Simulation summary

Compound & Symmetry & System & Method & Remark & Work function φ [eV] & experimental value \\
\hline
(110)-oriented tetragonal BiScSe surface & P4/nmm & slab thickness = 10.8 Å & r2SCAN+SOC & - & 3.6 & - \\
Ru₃TaGe₂ & - & thin (101)-oriented layer, ~11 Å thick, indexed on the ordered crystal's axes, outermost Ru replaced by Pd & optB88-vdW & - & 4.9 & - \\
(101)-oriented tetragonal AlCu₄Y₅ surface & P4/mmm & slab thickness = 10.1 Å & DFT (r2SCAN) & - & 3.5 & - \\
(100)-oriented monoclinic Sc₅GeTe₅ surface & C2/m & slab thickness = 6.0 Å & DFT (PBEsol) & - & 4.1 & - \\
(100)-oriented tetragonal Ni₄Co₃Mo surface & I4/mmm & slab thickness = 3.5 Å & DFT (r2SCAN) & - & 4.6 & - \\
(110)-oriented tetragonal Zr₄ScN₅ surface & I4/m & slab thickness = 15.2 Å & DFT (PBEsol) & - & 2.4 & - \\
(110)-oriented cubic PtLa surface & Fm3̄m & slab thickness = 16.8 Å & r2SCAN+SOC & - & 3.1 & - \\
TiNiSi2 & P4/nmm & (100) surface, 10.7 Å film & DFT (r2SCAN) & - & 4.5 & - \\
(101)-oriented tetragonal Fe₂BaSi₂ surface & I4/mmm & slab thickness = 3.8 Å & hybrid DFT (HSE06) & doubtful & 4.6 & - \\
La3Pt3P2 & Cmcm & (110) surface, 7.8 Å film & r2SCAN+SOC & - & 3.7 & - \\
(010)-oriented monoclinic Ga₄Ni₂Ca₃ surface & C2/m & slab thickness = 6.4 Å & DFT (r2SCAN) & - & 3.0 & - \\
(0001)-oriented C40 TiSi₂ surface & - & slab thickness = 10.9 Å & DFT-LDA & - & 3.9 & TiSi2 (Fddd): work function = 3.95 eV \\
(100)-oriented monoclinic Ag₈AuPt₂ surface & C2/m & slab thickness = 21.0 Å & r2SCAN+rVV10 & - & 5.0 & - \\
(101̄0)-oriented trigonal Sc₃Sb₂S surface & P3̄m1 & slab thickness = 13.6 Å & v2-sregTM & - & 3.7 & - \\
Ba2PtPd & - & (100) film, about 11 Å thick (on the ordered crystal's own axes) & DFT (r2SCAN) & - & 2.5 & - \\
(001)-oriented monoclinic Al₃Ag₈ surface & C2/m & slab thickness = 10.1 Å & DFT (r2SCAN) & - & 4.2 & - \\
(100)-oriented orthorhombic Al₅NP₃As surface & Imm2 & slab thickness = 5.6 Å & DFT (PBEsol) & - & 5.1 & - \\
(110)-oriented tetragonal Ir₅W₄Mg surface & P4/mmm & slab thickness = 5.9 Å & HISS & - & 4.8 & - \\
TiNb4C4 & I4/m & (001) surface, 8.9 Å film & HSE12s & - & 3.7 & - \\
(100)-oriented monoclinic Hf₅C₄N surface & C2/m & slab thickness = 9.4 Å & DFT (r2SCAN) & - & 4.1 & - \\
(110)-oriented tetragonal WV surface & P4/nmm & slab thickness = 8.7 Å & rev-vdW-DF2 & - & 5.0 & - \\
(010)-oriented monoclinic Ni₃Si₄ surface & C2/m & slab thickness = 3.6 Å & DFT (r2SCAN) & - & 4.9 & - \\
Y2RuCo & Fm-3m & (110) surface, 9.4 Å film & HSE12s & doubtful & 3.2 & - \\
(010)-oriented orthorhombic Ti₂Zr₃N₅ surface & Immm & slab thickness = 6.7 Å & DFT (PBEsol) & - & 2.5 & - \\
(100)-oriented tetragonal GaAgAu₂Ba surface & I4̄m2 & slab thickness = 4.4 Å & DFT (PBEsol) & - & 3.1 & - \\
(110)-oriented orthorhombic PdY₂Ge surface & Amm2 & slab thickness = 11.5 Å & HSE12 & - & 3.8 & - \\
(110)-oriented orthorhombic FeTi₃N surface & Cmcm & slab thickness = 5.7 Å & optPBE-vdW & - & 3.3 & - \\
(100)-oriented orthorhombic RuTiSi surface & Pnma & slab thickness = 9.0 Å & DFT (r2SCAN) & - & 4.7 & - \\
(100)-oriented tetragonal WTa₄ surface & I4/m & slab thickness = 3.6 Å & GAM & - & 4.0 & - \\
TaWMo2 & Immm & (010) surface, 9.0 Å film & DFT (r2SCAN) & - & 4.7 & - \\
(0001)-oriented rhombohedral Al₄Ni₂Co surface & R3̄m & slab thickness = 12.9 Å & vdW-DF-cx & - & 4.2 & - \\
MgNi4P2 & R-3m & (11-20) surface, 9.4 Å film & SOGGA & - & 4.7 & - \\